{"formula": "WNi₂Ru", "sg": "P4/mmm", "xc": "DFT-r2SCAN", "real relative permittivity (n² − k²) at 633 nm": -5.5, "ε″(633 nm)": 45}
{"formula": "ScAg₂Au₈", "sg": "C2/m", "xc": "DFT-r2SCAN", "real relative permittivity (n² − k²) at 633 nm": -14, "ε″(633 nm)": 16}
{"formula": "Zr₃Mn₂Cu", "sg": "P4/mmm", "xc": "DFT-r2SCAN", "real relative permittivity (n² − k²) at 633 nm": -2.8, "ε″(633 nm)": 15}
{"formula": "Ca₃Ir₂Zn", "sg": "R-3c", "xc": "DFT-r2SCAN", "real relative permittivity (n² − k²) at 633 nm": -2.1, "ε″(633 nm)": 12}
{"formula": "Pd₄Cu₃As₂", "sg": "P-3m1", "xc": "DFT-r2SCAN", "real relative permittivity (n² − k²) at 633 nm": -2.2, "ε″(633 nm)": 14}
{"formula": "LaNi5Ge2", "sg": "Immm", "xc": "DFT-r2SCAN", "real relative permittivity (n² − k²) at 633 nm": -5.7, "ε″(633 nm)": 17}
{"formula": "Ag₂Ga₃Sn", "sg": "Cmcm", "xc": "DFT-r2SCAN", "real relative permittivity (n² − k²) at 633 nm": -30, "ε″(633 nm)": 27}
{"formula": "Mg₃SnN", "sg": "Pm-3m", "xc": "DFT-r2SCAN", "real relative permittivity (n² − k²) at 633 nm": 1.6, "ε″(633 nm)": 3.7}